cubic ScN(001) surface, film 6.7 angstroms in thickness; DFT (PBE) (remark: doubtful: it includes the strain energy of another functional's geometry); surface energy 1.15 J/m2